DFT results

RPBE on rescaled r2SCAN geometries gives the Mg-C pair (Mg on Mo's site and interstitial C) in Mo (Im-3m) (108-site supercell, 1.97 Å apart, sharing 4 host neighbours, C beside 5 Mo) (remark: not checked against measurements; the interaction reaches far, so further shells and periodic images may matter) a binding energy (positive for attraction) of 0.130 eV.

PBEsol on rescaled r2SCAN geometries predicts that the F-O complex (off-center substitutional F at the Ru site, interstitial O) in hexagonal Ru (P6<sub>3</sub>/mmc) (96-site supercell) (remark: not checked against measurements; may include binding to the vacancy beside F; the interaction reaches far, so further shells and periodic images may matter) has an E<sub>bind</sub> for the most energetically favourable geometry found (positive if bound) of 2.260 eV.